Formula & Space group & Theory & Remark & Energy relative to the I41/amd structure [meV/atom] \\
\hline
IrPt & Pm-3m & RPA@r2SCAN & doubtful: it includes the strain energy of another functional's geometry & 341.5 \\
CeSn & Pm-3m & WC & doubtful: it includes the strain energy of another functional's geometry & 66.79 \\
CuCr2S4 & P2/m & DFT-LDA & doubtful: it includes the strain energy of another functional's geometry & 105.8 \\
HfZrO4 & I41/a & r2SCAN meta-GGA & - & -31.49 \\